Calculated properties

crystal, system, theory, remark, result
aqueous [VOF3(H2O)2], "distorted octahedral, singlet", B3LYP-D4/C-PCM with no outer waters, -, highest harmonic wavenumber 3838 cm-1
gaseous SiPh, name: phenylsilicon, ωB97M-V without VV10//ωB97X-D3(BJ), -, dipole moment 2.05 D
Re substituting for Mo at the Σ5 (310)[001] symmetric tilt grain boundary in bcc Mo, "one Re atom per 0.31 nm² of boundary, pulled along its normal at 0 K with the lateral lattice held, 52-site bicrystal 5.2 Å across at its narrowest with boundaries 13 Å apart, strain counted from the clean bicrystal's length, tension positive", RPBE, -, normal stress (at 0% strain) -0.2 GPa; normal stress (at 3% strain) 10.3 GPa; normal stress (at 6% strain) 18.6 GPa; normal stress (at 9% strain) 24.4 GPa; normal stress (at 12% strain) 24.4 GPa; normal stress (at 12.75% strain) 24.5 GPa
BH3 adsorbed on the Ru (10-15) facet, -, detailed balance with unit sticking on RPBE//rev-vdW-DF2, the same calculation in rev-vdW-DF2 missed its lab check on binding energies, log10 of the desorption rate constant in s⁻¹ (200 °C) -8.1; log10 of the desorption rate constant in s⁻¹ (300 °C) -3.8; log10 of the desorption rate constant in s⁻¹ (400 °C) -0.9
hexagonal BN, vanadium atom occupying a boron lattice site, HSE06, -, "distance from the V atom to its nearest neighbour, N (charge +2) 1.72 Å; displacement of the V atom from the lattice site (charge +2) 0.88 Å; distance from the V atom to its nearest neighbour, N (charge +1) 1.78 Å; displacement of the V atom from the lattice site (charge +1) 1.01 Å; distance from the V atom to its nearest neighbour, N (charge 0) 1.85 Å; displacement of the V atom from the lattice site (charge 0) 1.12 Å"
polar orthorhombic (Pca21) Hf0.5Zr0.5O2 with La on 12.5% of the cation sites and W on 6.25% of the cation sites, "stress-free, Hf13Zr13La4W2O64 SQS supercell, one configuration", r2SCAN+rVV10, -, mean Bader charge of La 2.16 e; mean Bader charge of Hf 2.73 e; mean Bader charge of Zr 2.68 e; mean Bader charge of W 3.10 e; mean Bader charge of O -1.33 e
wurtzite-structure Al0.67Sc0.33N with 2.08% of its cation sites occupied by B, "stress-free, Al31Sc16BN48 SQS supercell, one configuration", PBEsol, -, longitudinal sound speed along c at open circuit 8.52 km/s
amorphous Si3N4 surface with 4.3 NH2 nm⁻² and 4.3 NH nm⁻², "reaction N-[C4H8O]* + Hf(NEtMe)4 → N-Hf(NEtMe)3* + [C4H8O]NEtMe* (Hf(NEtMe)4 = tetrakis(ethylmethylamido)hafnium) at a full inhibitor layer of butanal (bound by butanal → C4H8O*; 0.9 per nm²), 1.16 nm² supercell, gas pressure 10 Pa", transition-state theory on rev-vdW-DF2//r2SCAN+rVV10, "not checked against measurements; an unconfirmed saddle; crowded by its periodic images; its edge-sharing tetrahedra may be unusually reactive; one patch of a glass that a learned potential made; the product can fall back, so it assumes a further step that takes 1 s; the slab has a lower form; with estimated vibrations", "log10 of the net rate per site in s⁻¹, ignoring competing reactions (150 °C) -23.4; log10 of the net rate per site in s⁻¹, ignoring competing reactions (250 °C) -20.1; log10 of the net rate per site in s⁻¹, ignoring competing reactions (350 °C) -19.1"
amorphous indium gallium zinc oxide with an atomic ratio of In:Ga:Zn = 3:2:1, "Ga atom (bonded to 4 O at 1.78 to 1.90 Å), defect-free quenched configuration #2", r2SCAN with semicore states, such values missed their lab check; a learned potential made the glass, quadrupole coupling C_Q of ⁷¹Ga -24.6 MHz
amorphous Ta2O5 with 4.7 OH/nm², "reaction [C4H12NSi]* + Ru(tmm)(CO)3 → [C4H12NSi]Ru(tmm)(CO)2* + CO (Ru(tmm)(CO)3 = tricarbonyl(trimethylenemethane)ruthenium) at a full inhibitor layer of bis(dimethylamino)dimethylsilane (bound by SiMe2(NMe2)2 + H* → SiC4H12N* + C2H7N; 3.1 per nm²), 1.27 nm² surface unit cell", rev-vdW-DF2//r2SCAN+rVV10, not checked against measurements; one patch of a glass that a learned potential made; the slab has a lower form, reaction energy (from the separated reactants to the adsorbed products) 1.01 eV; reaction energy (from the separated reactants to the separated products) 1.19 eV
amorphous indium gallium zinc oxide with an atomic ratio of In:Ga:Zn = 1:1:2, "Zn atom (bonded to 4 O; 3.56 Å from the defect) at an O vacancy holding one H (charge +1; as H on metal; the missing O was bonded to 1 In, 1 Ga and 2 Zn; nearest metals Zn at 2.0 Å, Zn at 2.0 Å, In at 2.2 Å, Ga at 2.5 Å and Zn at 3.4 Å)", r2SCAN, "not checked against measurements; a learned potential made the glass; without the cell's charged background, about 0.2 eV higher per unit of positive charge; with the core hole its sign may differ", initial-state Zn 1s binding-energy shift (relative to its element's mean in the defect-free film) -0.10 eV; initial-state Zn 1s binding-energy shift (relative to the same atom without the defect) 0.06 eV
the aqueous cleavage of the Si-H bond of Si(OSiH3)(SiH3)2-H (a cluster model of silicon's native oxide) by HF, "3 further explicit waters, etchant at 1 mol/L, associative path", ωB97M-V/C-PCM//B3LYP-D4, this method missed its lab check; the change with temperature is unreliable, "log10 of the Eyring rate per bond in s⁻¹ (80 °C, 1 mol/L of etchant) -0.7"